Simulation summary

When In$_{2}$Ga$_{3}$P$_{3}$S$_{3}$ [Pmm2] (at 600 kelvin) is calculated with r²SCAN, the median phonon mean free path for heat conduction is 18 nm, the median velocity of the phonons responsible for heat conduction is 2.1 km s⁻¹ and the median phonon lifetime (heat-carrying modes) is 10 ps. We ran PBEsol+SOC on the titanium tantalum aluminum carbide Ti$_{3}$TaAl$_{2}$C$_{2}$ [P3m1] and found that its ħω_p is 3.2 eV, its square root of the mean-square Fermi velocity is 0.37 ×10⁶ m/s, its N_↑(E$_{F}$) + N_↓(E$_{F}$) is 0.37 per eV per atom, its Eliashberg coupling constant λ is 0.20, its transport electron-phonon coupling constant is 0.21 and its λ$_{tr}$-weighted median phonon energy is 32 meV. We ran r²SCAN on intermetallic LiCaPb [P$\bar{6}$m2] and found that its resistivity temperature coefficient α at 300 K is 0.36 % per K, its volume resistivity at 77 K is 10 uOhm cm, its 300 K resistivity of a 8 nm line along the most conductive of the three axes is 83 uOhm cm, its 300 K current-weighted mean free path of conduction electrons is 8.1 nm, its Drude momentum relaxation time at 300 K is 13 fs and its κ$_{e}$ (Wiedemann–Franz, 300 K) is 14 W/m-K. We ran r²SCAN+rVV10 on the rubidium cerium telluride RbCeTe$_{2}$ [R$\bar{3}$m] and found that its specific isochoric heat capacity c$_{v}$ at T = 298 K is 0.204 J/(g K). When Hf3Rh2In3 [P-62m] is calculated with r²SCAN, the phonon energy ħω below which 50% of the resistivity ρ(77 K) arises is 12 meV. When Tb2Te4O11 [C2/c] is calculated with r²SCAN, the ε$_{∞}$ is 4.39, the ionic part of the relative permittivity is 17.4, the n is 2.10, the refractive index anisotropy (Δn) is 0.281, the sub-bandgap reflectance is 0.125 and the electronic contribution to the polarizability is 31.5 Å³ per formula unit. We ran r²SCAN+SOC on electrons in Be2SnSiAs4 [I-4] (remark: The undoped crystal's own electrons and holes change the coefficient by 10 μV/K or more up to 10¹⁸ per cm³ at 900 K, and the second set's often at heavier doping and lower temperature too. Those values hang on the gap, and on giving electrons and holes the same relaxation time. r2SCAN usually makes a gap too narrow. HSE06 gives these bands a gap of 1.20 eV) and found that its largest ratio of power factor to scattering time at 300 K with a thermopower of at least 100 μV/K in magnitude is 2.5 ×10¹⁰ W/(m K² s) and its largest ratio of power factor to scattering time at 600 K with a thermopower of at least 100 μV/K in magnitude is 11 ×10¹⁰ W/(m K² s). When WMoSe2S2 [P-3m1] is calculated with r²SCAN and r²SCAN+rVV10, the ε$_{∞}$ is 11.8, the ionic part of the relative permittivity is 0.18, the n is 3.44, the refractive index anisotropy (Δn) is 1.381, the sub-bandgap reflectance is 0.302 and the electronic contribution to the polarizability is 21.7 Å³ per formula unit.